{"formula": "SiO2 on Si(001) (model 4)", "case": "Si dangling bond (backed by three Si, a centre of the Pb family) near the interface, 1.3 Å into the Si from interface 1, total charge 0, reaction: Si• + H2 → Si-H + H", "xc": "r2SCAN+rVV10", "remark": "one path at one site in one model; the released atom ends up bonded, not free; the same calculation in HSE06 missed its lab check", "forward reaction barrier [eV]": 0.53, "activation energy for the reverse reaction, Ea,r [eV]": 0.39, "ΔE_rxn [eV]": 0.14}